DFT results

Compound  System  Theory  Remark  ²H C_Q [MHz]  Asymmetry parameter η of the electric field gradient tensor
low-density non-crystalline InGaZnO4 (mass density 5.53 g/cm³)  H atom (neighbours Zn at 1.82 Å (which has 3 O), In at 1.90 Å (4 O); nearest O at 2.58 and 2.73 Å) at an O vacancy holding one H (charge +1; as H on metal; the missing O was bonded to 1 In, 1 Ga and 1 Zn; nearest metals Zn at 1.9 Å, In at 2.1 Å, Ga at 2.7 Å, Zn at 3.4 Å and Zn at 3.4 Å)  LAK on r2SCAN geometries  such values missed their lab check, which had only other elements; a learned potential made the glass; includes a lasting rearrangement of the glass  0.050  0.25